Ti3MoC3N in R3m (-2.25% biaxial strain in the (10-10) plane) was studied in PET-MAD-S 1.6 (machine-learned potential), where its energy relative to the unstrained structure equals 16.63 meV atom⁻¹ and its average in-plane normal stress (+ tensile, − compressive) equals -12.13 GPa.
Within rev-vdW-DF2, GeSb2SeTe3 in Pm (-2% biaxial strain in the (001) plane) is found to have an energy relative to the unstrained structure of 5.649 meV atom⁻¹ and an average in-plane normal stress (+ tensile, − compressive) of -1.529 GPa.
Within MACE-MPA-0 (machine-learned potential), CuInSe<sub>2</sub> in No. 166 (+3% (0001) biaxial strain) is found to have an energy relative to the unstrained structure of 12.69 meV atom⁻¹ and an average in-plane normal stress (+ tensile, − compressive) of 3.152 GPa.
Within MACE-MPA-0 (machine-learned potential), HfZr<sub>2</sub>NiSi<sub>4</sub> in No. 6 (-0.75% (010) biaxial strain) is found to have an energy relative to the unstrained structure of 1.255 meV atom⁻¹ and an average in-plane normal stress (+ tensile, − compressive) of -1.653 GPa.
Within DFT-LDA, CoNi<sub>3</sub>Se<sub>4</sub> in No. 215 (-1% (110) biaxial strain) is found to have an energy relative to the unstrained structure of 0.952 meV atom⁻¹ and an average in-plane normal stress (+ tensile, − compressive) of -0.907 GPa.
YZnAl in P63/mmc (-2.4% biaxial strain in the (0001) plane) was studied in r2SCAN meta-GGA, where its energy relative to the unstrained structure equals 13.05 meV atom⁻¹ and its average in-plane normal stress (+ tensile, − compressive) equals -4.331 GPa.
pyrite PtN<sub>2</sub> (under uniaxial strain of +0.5% in the [001] direction) was studied in PET-OMat-S (machine-learned potential), where its energy relative to the unstrained structure equals 0.432 meV atom⁻¹ and its uniaxial stress (tension positive) equals 3.081 GPa.
PbCl2-type CdF<sub>2</sub> (+3% (010) biaxial strain, out-of-plane dimension fixed) was studied in DFT (PBEsol), where its energy relative to the unstrained structure equals 11.92 meV atom⁻¹ and its average in-plane normal stress (+ tensile, − compressive) equals 4.797 GPa.
Pb4Sn2S3Se3 in Cm (-1.5% biaxial strain in the (100) plane) was studied in optB88-vdW, where its energy relative to the unstrained structure equals 1.709 meV atom⁻¹ and its average in-plane normal stress (+ tensile, − compressive) equals -0.499 GPa.
Within PET-OMAD-S (machine-learned potential), Y<sub>3</sub>ScGa<sub>2</sub>Se<sub>6</sub> in No. 8 (+0.8% (100) biaxial strain) is found to have an energy relative to the unstrained structure of 0.888 meV atom⁻¹ and an average in-plane normal stress (+ tensile, − compressive) of 0.770 GPa.
Mg<sub>3</sub>CdF<sub>8</sub> in No. 65 (+3% (100) biaxial strain) was studied in DFT-LDA, where its energy relative to the unstrained structure equals 14.26 meV atom⁻¹ and its average in-plane normal stress (+ tensile, − compressive) equals 6.121 GPa.
Within MACE-MPA-0 (machine-learned potential), L12 Ni<sub>3</sub>Fe (+1.5% (111) biaxial strain) is found to have an energy relative to the unstrained structure of 6.345 meV atom⁻¹ and an average in-plane normal stress (+ tensile, − compressive) of 5.858 GPa.